First-principles data

RhTi5S10 (P-1, #2) by r2SCAN meta-GGA → N(E_F) 0.32 per eV per atom
EuPt4B (P6/mmm, #191) by r2SCAN meta-GGA → mean Bader effective charge Q_B of Eu 1.52 e, mean Bader effective charge Q_B of Pt -0.46 e, mean Bader effective charge Q_B of B 0.34 e
LaPoI (Pmmn, #59) by r2SCAN+rVV10 shifted to the HSE06 gap → theoretical absorption edge offset above E_g 0.42 eV, energy at which direct absorption first reaches 10 per micrometre 2.71 eV, direct-transition absorption coefficient α(589 nm) 0.00 per μm, maximum theoretical PV efficiency for a 0.5-micrometer-thick absorber (direct absorption only) 9.9 %
Zr3Rh2Si3 (Cmcm, #63) by r2SCAN meta-GGA → PDOS(E_F) of zirconium 4d orbitals per eV per atom of Zr 0.97, PDOS(E_F) of rhodium 4d orbitals per eV per atom of Rh 0.64, PDOS(E_F) of silicon 3p orbitals per eV per atom of Si 0.21
SrPtZn2Sn (Imm2), 119Sn Mössbauer spectrum by r2SCAN meta-GGA → Sn isomer shift relative to CaSnO3 or SnO2 1.85 mm/s, quadrupole splitting ΔE_Q of Sn 0.69 mm/s, tin electric field gradient (V_zz) -7.71 ×10²¹ V/m², asymmetry parameter η of the Sn EFG tensor 0.68
YPuO4 (P4/mmm, #123) by r2SCAN+U → volume 12.5 Å³ per atom
NaAg2Cd4 (I4/mmm, #139) by r2SCAN meta-GGA → width of the photon-energy range with hyperbolic dispersion 0.00 eV, ⟨ε_2^inter⟩ (800–2500 nm) 49
Pd4CuZn3 (I4/mmm) by r2SCAN meta-GGA (remark: elastically unstable) → C11 265 GPa, C12 76.3 GPa, C13 145 GPa, C33 216 GPa, C44 86.0 GPa, C66 -24.8 GPa
NaBa2TcH6 (Fm-3m) by r2SCAN + spin-orbit coupling → SOC-induced split-off energy of the valence band 0.032 eV, VB spin splitting 0.00 meV, valence-band spin-splitting coefficient α 0.00 eV Å, conduction-band spin splitting Δ_c 0.00 meV, spin-splitting parameter α of the conduction band 0.00 eV Å
Ni2Pd (I4/mmm, #139) by r2SCAN meta-GGA → mean Ni Bader volume 10.8 Å3, mean Pd Bader volume 14.8 Å3
CsNdNb2O7 (Pmc21, #26) by r2SCAN meta-GGA → mean Bader effective charge Q_B of Cs 0.90 e, mean Bader effective charge Q_B of Nd 2.23 e, mean Bader effective charge Q_B of Nb 2.82 e, mean Bader effective charge Q_B of O -1.25 e
BaLa2Zn (P4/mmm, #123) by r2SCAN meta-GGA → magnetization M 0.00 μB per atom
BaNiIrCu (R3m) by r2SCAN meta-GGA → ⟨ε_2^inter⟩ (800–2500 nm) 25
Y5Rh2Ga (I4/mcm, #140) by r2SCAN meta-GGA → PDOS(E_F) of yttrium 4d orbitals per eV per atom of Y 0.88, PDOS(E_F) of rhodium 4d orbitals per eV per atom of Rh 0.33, PDOS(E_F) of gallium 4s orbitals per eV per atom of Ga 0.016, PDOS(E_F) of gallium 4p orbitals per eV per atom of Ga 0.60
Na3HoSi2O7 (P63/m) by r2SCAN meta-GGA → mean Bader effective charge Q_B of Na 0.88 e, mean Bader effective charge Q_B of Ho 2.25 e, mean Bader effective charge Q_B of Si 3.31 e, mean Bader effective charge Q_B of O -1.65 e
Ce2PaO6 (Immm, #71) by r2SCAN meta-GGA → optical dielectric constant (real part, 633 nm) 5.4, imaginary part of the dielectric function at 633 nm 0.16
ZrPt4In (Cmcm, #63) by r2SCAN meta-GGA → N(E_F) with SOC 0.32 per eV per atom
Bi(HSeO3)(SeO3) (Cmc21, #36) by r2SCAN + spin-orbit coupling → VB spin splitting 7 meV, conduction-band spin splitting Δ_c 130 meV, spin-splitting parameter α of the conduction band 0.48 eV Å
NiGeSbO6 (P-31c, #163) by r2SCAN+U → effective hole mass parallel to the ab plane 4.0 mₑ, hole mass parallel to the c-axis 0.89 mₑ
Zn2Ga (Cmcm, #63) by r2SCAN meta-GGA → mean Zn Bader volume 15.2 Å3, mean Ga Bader volume 17.0 Å3
Li4PuO4 (C2/m, #12) by r2SCAN meta-GGA → hole mass 12° off the ab-plane normal 9.0 mₑ, hole effective mass along the b axis 46 mₑ
TiMo3N4 (Pm-3m) by r2SCAN meta-GGA → interband contribution to ε_2 at 3 eV 5.8, interband contribution to ε_2 at 5 eV 7.7
ScMg2Pt3 (P4/mmm, #123) by r2SCAN meta-GGA → scandium electric field gradient (V_zz) 1.65 ×10²¹ V/m², asymmetry parameter η of the Sc EFG tensor 0.00, size of the Sc NMR quadrupolar coupling C_Q 8.76 MHz, highest zero-field quadrupole resonance frequency of the Sc nuclei 1.88 MHz, magnesium electric field gradient (V_zz) 0.45 ×10²¹ V/m², asymmetry parameter η of the Mg EFG tensor 0.00
BaMnO2Br (Cmcm) by r2SCAN+U shifted to the HSE06 gap → index of refraction for a-polarized light (589 nm) 1.89, refractive index at 589 nm for light polarized along b 1.77, refractive index along the c axis at 589 nm 1.95